Q: What does DFT (PBEsol) give for ordered Si₀.₅Sn₀.₃₇₅Ge₀.₁₂₅ (P4̄3m, no. 215)?
A: The calculated band gap is 0.00 eV.

Q: What does r2SCAN meta-GGA give for a neutral interstitial Li atom in ordered Ge₀.₅Si₀.₅OS (C2, no. 5) (24-site supercell)?
A: The calculated widest gap near the Fermi level is 1.565 eV and the calculated gap between filled and empty levels is 0.000 eV.

Task: estimate the DFT (PBEsol) result for ordered Cd₀.₅Hg₀.₅S (R3m, no. 160).
Answer: energy of formation -0.40 eV/atom

Q: What does DFT (PBEsol) give for MgAu2PbSn2 (R3m)?
A: The bulk modulus is 70 GPa.

Q: What does revPBE+D3(BJ) give for a two-dimensional crystal of ordered GeAs₀.₅P₀.₅ (Cm, no. 8) (2-layer slab)?
A: The calculated smallest direct gap is 1.107 eV.

Task: estimate the DFT (PBE) result for AgPt (P4/mmm).
Answer: density of states within about 0.4 eV of the Fermi level 0.702 states/eV per atom, Drude plasma energy (mean over directions) 6.649 eV, Drude plasma energy (in the basal plane) 7.392 eV, Drude plasma energy (along c) 4.832 eV, resistivity times mean free path, ρλ (mean over directions) 8.744 10⁻¹⁶ Ω m² and resistivity times mean free path, ρλ (in the basal plane) 7.063 10⁻¹⁶ Ω m²

Q: What does HSE06@PBE give for a rutile MgF₂(001) slab (7.7 Å thick film)?
A: The electron affinity is 1.59 eV.

Task: estimate the r2SCAN+rVV10 result for a LiRh₂As(110) slab (Fm3̄m, no. 225) (8.3 Å thick film) (remark: doubtful: it includes the strain energy of another functional's geometry).
Answer: surface energy 1.36 J/m2